Simulation summary

formula, space group, functional, result
Cr6 W7, R-3m, GGA-PBEsol, second-order elastic constant C33 477.8 GPa; second-order elastic constant C44 103.9 GPa; Poisson's ratio (Voigt–Reuss–Hill average) 0.351; longitudinal sound velocity v_l (polycrystalline) 5.420 km/s; polycrystalline transverse sound velocity 2.598 km/s; Debye characteristic temperature from elastic data 363.1 K
Al1 Ir2 Zn1, P4/mmm, GGA-PBEsol, second-order elastic constant C33 366.3 GPa; second-order elastic constant C44 138.7 GPa; Poisson's ratio (Voigt–Reuss–Hill average) 0.287; longitudinal sound velocity v_l (polycrystalline) 5.216 km/s; polycrystalline transverse sound velocity 2.853 km/s; Debye characteristic temperature from elastic data 399.3 K
Nb1 Si2 Ta2, P4/mbm, r²SCAN, second-order elastic constant C33 320.5 GPa; second-order elastic constant C44 144.6 GPa; mixing enthalpy with respect to P4/mbm Nb3Si2 and P4/mbm Ta3Si2 16.87 meV per atom; Poisson's ratio (Voigt–Reuss–Hill average) 0.263; longitudinal sound velocity v_l (polycrystalline) 5.939 km/s; polycrystalline transverse sound velocity 3.371 km/s
Ba1 Mn1 P2 Rh1, I-4m2, r²SCAN, second-order elastic constant C33 112.4 GPa; second-order elastic constant C44 41.25 GPa; Poisson's ratio (Voigt–Reuss–Hill average) 0.263; longitudinal sound velocity v_l (polycrystalline) 5.123 km/s; polycrystalline transverse sound velocity 2.905 km/s; Debye characteristic temperature from elastic data 359.2 K
Pd5 Pt4 Zn4, I4/m, GGA-PBEsol, second-order elastic constant C33 259.0 GPa; second-order elastic constant C44 91.88 GPa; Poisson's ratio (Voigt–Reuss–Hill average) 0.367; longitudinal sound velocity v_l (polycrystalline) 4.438 km/s; polycrystalline transverse sound velocity 2.031 km/s; Debye characteristic temperature from elastic data 281.4 K
ordered Na0.75Li0.25BC, P-6m2, HSEsol, second-order elastic constant C33 227.7 GPa; second-order elastic constant C44 45.37 GPa; highest Gamma-point phonon wavenumber of the calculated cell 1144 cm^-1; Poisson's ratio (Voigt–Reuss–Hill average) 0.192
Mo2 N4 Ti1 V1, P-6m2, GGA-PBEsol, second-order elastic constant C33 846.0 GPa; second-order elastic constant C44 268.5 GPa; Poisson's ratio (Voigt–Reuss–Hill average) 0.208; longitudinal sound velocity v_l (polycrystalline) 9.462 km/s; polycrystalline transverse sound velocity 5.743 km/s; Debye characteristic temperature from elastic data 897.5 K
CaAlSi, I41md, r²SCAN, second-order elastic constant C33 165.5 GPa; second-order elastic constant C44 45.33 GPa; Poisson's ratio (Voigt–Reuss–Hill average) 0.207; longitudinal sound velocity v_l (polycrystalline) 7.294 km/s; polycrystalline transverse sound velocity 4.433 km/s; Debye characteristic temperature from elastic data 520.4 K
Cu3 Pt5, R-3m, GGA-PBEsol, second-order elastic constant C33 385.7 GPa; second-order elastic constant C44 67.93 GPa; Poisson's ratio (Voigt–Reuss–Hill average) 0.339
Ca1 Nb1 Sn1, I4/mmm, GGA-PBEsol, second-order elastic constant C33 105.7 GPa; second-order elastic constant C44 44.02 GPa; Poisson's ratio (Voigt–Reuss–Hill average) 0.344
Ba1 Cu1 O6 Te1, P312, GGA-PBEsol, second-order elastic constant C33 113.2 GPa; second-order elastic constant C44 34.10 GPa; Poisson's ratio (Voigt–Reuss–Hill average) 0.336; longitudinal sound velocity v_l (polycrystalline) 5.025 km/s; polycrystalline transverse sound velocity 2.499 km/s; Debye characteristic temperature from elastic data 341.7 K
Ge1 Mo1 Si1, P4/nmm, GGA-PBEsol, second-order elastic constant C33 414.4 GPa; second-order elastic constant C44 141.9 GPa; Poisson's ratio (Voigt–Reuss–Hill average) 0.203; longitudinal sound velocity v_l (polycrystalline) 7.116 km/s; polycrystalline transverse sound velocity 4.344 km/s; Debye characteristic temperature from elastic data 581.9 K